First-principles data

## AgK5Te3 [P-62m], at 2 gigapascals
r2SCANh results
calculated band gap: 2.0 eV

## ordered Si0.5Sn0.5 [P3m1]
DFT-HSE06 results
calculated band gap: 0.8 eV

## Na3Li3CdBr8 [C2/m]
HSE06@PBE results
calculated band gap: 4.5 eV

## cubic perovskite BaO3Ti
DFT-r2SCAN results
calculated band gap: 2.1 eV
experiment: band gap 3.41 eV (thermal gap from high-temperature equilibrium conductivity (above 600 C), conductivity minimum vs PO2)